DFT results

formula; space group; functional; remark; B_0 [GPa]
Mg2GdLi; I4/mmm; HSE; -; 31
Sr3Hg2Sn2; Immm; PET-MAD-S 1.6 (machine-learned potential); -; 35
KAg2PCl6; R3, rhombohedral; SevenNet-0+D3(BJ) (machine-learned potential); doubtful: it relaxed to a cell whose proportions differ from the given one's by over 8%; 9
Co2Sn3Pb; Fmm2; r²SCAN; -; 105
IrPd5Ni6; Pmm2; MACE-MPA-0 (machine-learned potential); -; 182
SrTaNO2; P4mm, tetragonal; HISS+SOC; -; 153
Cd5HgSe3Te3; P3m1, trigonal; Stillinger-Weber (force field); -; 47
ordered Sc0.625Ga0.375N; C222, orthorhombic; PET-OMat-S (machine-learned potential); -; 195
SrZrTeO6; P312, trigonal; GGA-PBEsol; -; 92
ZrTeS4; P2/m, monoclinic; rev-vdW-DF2; -; 34
MoPd7Pt; Imm2, orthorhombic; EAM (force field); -; 175
ordered HgSe0.75Te0.25; R3m, rhombohedral; Stillinger-Weber (force field); -; 48